First-principles data

## parallel-stacked 3-layer MoS₂ with an AbA BcB AbA sequence, anion positions in capital letters, lowest atomic plane first
r²SCAN+rVV10 results
remark: not checked against measurements
share of the conduction band minimum on layer 2 from the bottom: 0.00 %
share of the conduction band minimum on layer 3 from the bottom: 50 %

## 2H-aluminum nitride, substitutional vanadium on the aluminum site, charge +2, atom: Al with 4 N at 1.87 to 1.98 Å, 3.1 Å from the defect
r²SCAN ΔSCF results
remark: such values missed their lab check, which had only other elements
core-level Al 2p binding-energy shift (relative to the perfect crystal): 1.14 eV
initial-state part of the Al 2p shift (relative to the perfect crystal): 1.19 eV
final-state (screening) part of the Al 2p shift (relative to the perfect crystal): -0.05 eV

## SiBr₂N(CH₃)₂* → SiBrN(CH₃)₂* + Br* on the Si-terminated (101̄1) surface of hexagonal MoSi₂
harmonic transition-state theory on r²SCAN+rVV10//rev-vdW-DF2 results
remark: the same calculation in rev-vdW-DF2 missed its lab check on barriers
log10 of the forward rate constant in s⁻¹ (200 °C): 11.0
log10 of the forward rate constant in s⁻¹ (300 °C): 11.3
log10 of the forward rate constant in s⁻¹ (400 °C): 11.5

## W(110) (clean surface), FC6H4NH2 adsorbed, 1.13 nm² periodic slab model
r²SCAN+rVV10 results
shortest distance from the molecule's C to the surface's W: 2.15 Å
shortest distance from the molecule's N to the surface's W: 2.28 Å
elongation of the molecule's most stretched C-C bond on adsorption: 7 %
net Bader charge of the adsorbed molecule: -1.30 e

## clean Si(001)-2×1 with one C atom at the nearest top-layer site of the same type, not bonded to the site, reaction SiH2Cl2(g) → SiHCl2* + H* (dissociative adsorption) at the two atoms of one dimer (bare Si and bare Si), 2.36 nm² simulation cell
HSE06-D3(BJ)//r²SCAN+rVV10 results
remark: r2SCAN+rVV10 missed its lab check on barriers
activation barrier (from the adsorbed state): 0.22 eV
transition-state energy (relative to the separated reactants): -0.38 eV
reverse barrier: 2.23 eV
overall barrier (largest rise from any state to a later one): 0.22 eV

## HCl* + O* -> OH* + Cl* step on the Rh(111) slab
RPBE//rev-vdW-DF2 results
remark: no saddle, as the path falls straight to the products
energy of the proposed path's top above the separately adsorbed reactants: 0.02 eV

## extra Ru atom in organosilicate glass (SiCOH), CH₂ bridge fraction 25%, total charge -1, E_F halfway between the band edges, sample mean over cells with the metal at each cell's lowest-energy site
r²SCAN+rVV10 on r²SCAN geometries results
remark: not checked against measurements; the glass is a bond-switching model
solution energy (against bulk Ru): 5.54 eV
solution energy (against a free Ru atom): -1.13 eV

## the third transition state in the aqueous cleavage of the Si-H bond of SiH(GeH3)F-H (a cluster model of SiGe) by OH⁻, 3 further explicit waters, etchant at 1 mol/L, associative path; at this point: H transfer
B3LYP-D4/C-PCM results
Si-H distance (bond to the leaving group): 3.386 Å
magnitude of the imaginary frequency: 1055 cm-1

## Hf₀.₅Zr₀.₅O₂:(Lu,Nb) in the polar Pca2₁ phase, on 12.5% and 12.5% of cation sites respectively, fully relaxed at zero stress, one Hf₁₂Zr₁₂Lu₄Nb₄O₆₄ special quasirandom structure, uniform switching path that exchanges the polar and spacer layers
PBEsol results
remark: the same calculation in r2SCAN+rVV10 missed its lab check; another path to the same state is lower; real films switch at far lower fields
intrinsic coercive field from the path's steepest slope (forward): 12.7 MV/cm
intrinsic coercive field from the path's steepest slope (backward): 13.5 MV/cm

## reaction CH₃C(O)OOH + GeHF₂(GeH₃) → CH₃COOH + GeHF₂(OGeH₃) in aqueous solution, in pure water, 1 M undissociated molecules, continuum solvation only
PBE0-D3(BJ)/SMD//B3LYP-D4 results
remark: checked against only a few measurements
Gibbs energy of reaction at 25 °C: -352.6 kJ/mol

## hexagonal Al₃Hf₃C₅ [P6₃/mmc], crystal structure from r2SCAN
PBEsol results
mean Fermi velocity: 8.32 ×10⁵ m/s

## tetragonal (P42/nmc) ZrO2 with S on 3.12% of the anion sites, stress-free, Zr32O62S2 cell
r²SCAN+rVV10 results
remark: not checked against measurements; the tetragonal cell is distorted, and is tetragonal only on average
shortest edge of the pseudocubic cell: 5.126 Å
middle edge of the pseudocubic cell: 5.140 Å
longest edge of the pseudocubic cell: 5.269 Å

## cubic InCu₄Ca [F4̄3m]
r²SCAN+SOC results
remark: not checked against measurements
ballistic conductance per area (across the (001) plane): 0.599 ×10¹⁵ S/m²
ballistic conductance per area (across the (110) plane): 0.651 ×10¹⁵ S/m²
ballistic conductance per area (across the (111) plane): 0.644 ×10¹⁵ S/m²
ballistic conductance per area (mean over all planes): 0.633 ×10¹⁵ S/m²

## cubic Si (silicon) [Fd3̄m], 30° Shockley partial dislocation with an Cu interstitial, Burgers vector 1/6⟨112⟩, line along ⟨110⟩, glide plane (111), core structure: glide set, with its core atoms paired along the line, one defect per 15.4 Å of line
r2SCAN results
distance from Cu to its nearest atom (at the core, charge +1): 2.33 Å
Löwdin charge of Cu (at the core, charge +1): 0.84 e
distance of its best site from the core's centre (charge +1): 1.2 Å
excess Voronoi volume of its best site in the clean core (charge +1): 3.7 %

## amorphous In-Ga-Zn oxide (In:Ga:Zn = 3:2:1), O atom (bonded to 3 In and 1 Zn; 3.50 Å from the defect) at interstitial H (charge -1; as a hydroxyl; nearest metals Zn at 2.3 Å, Ga at 2.5 Å, In at 2.7 Å, In at 2.7 Å and In at 2.7 Å)
r2SCAN results
remark: such values missed their lab check; a learned potential made the glass; it may ionize in a larger cell; metals trap two of the electrons, and in HSE06 such forms are almost never as stable as charge +1; includes a lasting rearrangement of the glass
quadrupole coupling C_Q of ¹⁷O: -1.11 MHz
field-gradient asymmetry η: 0.69

## S in place of one Mo atom in the top plane of the stepped Mo(321) surface
rev-vdW-DF2 results
remark: this method missed its lab check on pure metals
substitution energy (S taken from gaseous H2S minus H2, Mo returned to solid Mo): -2.66 eV
segregation energy (from the like site 4.0 Å deep, negative if this site is favored): -3.78 eV